Calculated properties

crystal, space group, case, theory, remark, computed bandgap energy [eV]
Ti8MoWCo6, #139, -, PBEsol, -, 0.00
LaScAl2O6, P-3m1, +1% uniaxial strain along [11-20], GW (G0W0@r²SCAN), -, 5.38
W3Mo4, #42, at a pressure of 4 GPa, PBEsol, -, 0.00
VNi2Zn3, #123, in the NbNi2Zn3 lattice, HSE06, -, 0.00
Ba3Zn6Al3SiGe2, #5, -, PBEsol, -, 0.00
Zr3Zn4Si2, #189, -, HSE06, -, 0.00
Sr2CuWO6, #87, -, TPSS, -, 0.00
double perovskite Ba2MnMoO6, -, -, HSEsol, -, 1.56
C17H13F3O5S, #2, at a pressure of 2 GPa, DD-r²SCANH, -, 3.19
Mn4Cu3Al, #71, at a pressure of 12 GPa, mBEEF, -, 0.00
C18H12N2S2, #2, at a pressure of 4 GPa, BEEF-vdW, doubtful: it relaxed to a cell whose proportions differ from the given one's by over 8%, 0.29
ThTlAuSe3, #63, -, LAK, -, 2.13
CaCu2O3, #59, uniaxially strained by +3% along [100], HISS, -, 0.00
Nb4ZnC2As, #187, -, PBEsol, -, 0.00
NaBaHgBi, #216, +0.5% equibiaxial strain in (111), SCAN0, -, 1.74
CO2-V, -, -, HSE06, -, 10.06
Mg8SeTe7, #25, -, HSE06, -, 3.05
RhC6N6H3, #162, -1.2% equibiaxial strain in (0001), HSE06, -, 7.11
Sn2Ge11Si, R3m, -, SOGGA, -, 0.00
ZnSnGePAs, #1, -, HSE06, -, 0.39
PdPtBi2O8, #10, -, rMS-RPBEl, -, 0.00
γ′-TaCo3, -, "[111] axis strained by +3%, remaining dimensions unchanged", vdW-DF2, -, 0.00
Sc2GaSb, #63, uniaxially strained by -3.6% along [001], HSEsol, -, 0.00
BaSr3Zr4O12, #38, -, MN12-SX, -, 5.25
Pt2Ni2GeSi3, #6, -, PBEsol, -, 0.00
H2Mg2O3, #164, -, rev-vdW-DF2, -, 3.87
CaSiCl6, #225, -, HSE06, -, 3.76
YFeIrSi2, I-4m2, -, HISS+SOC, -, 0.00
BaZnSi, #194, "under biaxial strain of +2.4% in the (10-10) plane, other dimensions fixed", MVS, -, 0.00
CuCoBr2I2, #1, -, SCAN+rVV10, -, 0.00
SrBi2S4, R3m, R3m order with 10% unlike pairs, rev-vdW-DF2, -, 0.00
Au2CuSbS4, #121, in the Ag2CuSbS4 lattice, rMS-RPBEl, -, 0.00